Calculated properties

DFT (LDA) gives Li3Te (Pm-3m) (remark: doubtful) a mean carrier speed at the Fermi energy of 7.652 10⁵ m/s.
DFT-PBEsol predicts that Mg2PtSn (P4/mmm) (remark: doubtful) has a mean carrier speed at the Fermi energy of 7.880 10⁵ m/s.
HISS gives MgAu2Sn (P4/mmm) (remark: doubtful) a mean carrier speed at the Fermi energy of 11.52 10⁵ m/s.
DFT-HSE06 predicts that AgIn (P-1) (remark: doubtful) has a mean carrier speed at the Fermi energy of 10.83 10⁵ m/s.